## Ga3N2P (P3m1), -2% biaxial strain in the (0001) plane
DFT (PBE) results
DOS near EF (about ±0.4 eV): 0.069 states/eV per atom
energy difference ΔE with respect to the unstrained lattice: 10.02 meV per atom
average in-plane stress (σxx + σyy)/2 (tensile > 0): -5.375 GPa

## Bi2Te2O, sheet
PBE+D3 results
calculated smallest direct gap: 1.227 eV